r²SCAN+rVV10 predicts that the etch step (*Ge)(*GeH)2GeF + HF(g) → (*GeH)2GeF2 + *GeH (HF breaking the Ge-Ge back bond) on H-terminated Ge(110) (one H per surface Ge atom) (in-plane cell area of 1.36 nm²) has a Ge-F distance at the transition state (a bond that the reaction forms) of 2.10 Å, a Ge-H distance at the transition state (a bond that the reaction forms) of 2.02 Å, a scissile F–H bond length in the transition structure of 1.02 Å and a TS bond distance of the Ge–Ge bond cleaved in the reaction of 3.24 Å.